| Crystal | Case | Functional | Remark | Length of the breaking Al-C bond in the transition state [Å] | abs(ν$_{imag}$) at the TS, rigid slab [cm⁻¹] | net charge on the adsorbate at the saddle point (Bader partitioning) [e] | ΔE$_{ZPE}$‡ for the forward reaction [eV] |
|---|---|---|---|---|---|---|---|
| the reaction AlH(CH3)2* → AlH(CH3)* + CH3* on Al/Ni-terminated NiAl(110) precovered with 3.0 Me-amd per nm² | 1.64 nm² cell, Me-amd: N,N'-dimethylacetamidinate | rev-vdW-DF2 | the barrier may be too high, as the path starts above the reactants' lowest state; the layer rearranges into a higher form than its reference, and a lower one may exist | 2.52 | 83 | -0.03 | 0.00 |